compound	space group	case	functional	volume [Å³/atom]
CoNiCu	P3m1, No. 156	at 12 GPa	DFT (PBEsol)	10
Ta$_3$Pd$_2$	I4/mmm, No. 139	(100) in-plane biaxial strain of +1.5%	DFT (PBEsol)	16
CdTiN$_2$	P3m1, No. 156	-	PET-OMat-S (machine-learned potential)	12
WC-type RuB	-	-0.8% [11$\bar{2}$0] uniaxial strain	PET-OMAD-S (machine-learned potential)	10